Simulation summary

Within r2SCAN on HSE06 geometries, Ti_Al in w-aluminum nitride (charge 0, spin 1/2, about Cs symmetry, nucleus: N with 3 Al at 1.87 to 1.90 Å and 1 Ti at 1.96 Å, 1.96 Å from the atom with the most spin) (remark: in a test radical the isotropic part was over 25% off the all-electron value) is found to have an isotropic hyperfine parameter A_iso of ¹⁴N of -2.73 MHz and a ¹⁴N anisotropic hyperfine constant b (A∥ = a + 2b) of -0.35 MHz.
Within PBEsol on HSE06 geometries, the Va_Ga–In_Ga complex in wurtzite gallium(III) nitride (charge -1, spin 1, about Cs symmetry, nucleus: N with 2 Ga at 1.85 Å and 1 In at 2.04 Å, 3.3 Å from the atom with the most spin) is found to have an isotropic hyperfine parameter A_iso of ¹⁴N of 8.47 MHz, a ¹⁴N anisotropic hyperfine constant b (A∥ = a + 2b) of 4.18 MHz, a quadrupolar coupling constant CQ for nitrogen-14 of -1.12 MHz and a net unpaired spin inside the atomic Voronoi polyhedron of 0.198 electrons.
The C_B–C_B complex in BN (boron nitride) [F-43m] (charge -1, spin 1/2, about C1 symmetry, nucleus: N with 3 B at 1.47 to 1.49 Å, 1.95 Å from the atom with the most spin) was studied in DFT-HSE06 (remark: this charge is never the stable one), where its isotropic hyperfine parameter A_iso of ¹⁴N equals 81.3 MHz, its ¹⁴N anisotropic hyperfine constant b (A∥ = a + 2b) equals 15.5 MHz, its quadrupolar coupling constant CQ for nitrogen-14 equals -1.61 MHz, its asymmetry parameter of the electric-field-gradient (EFG) tensor equals 0.18, its net unpaired spin inside the atomic Voronoi polyhedron equals 0.266 electrons and its s-projected spin magnetization within the atom's PAW sphere equals 0.028 electrons.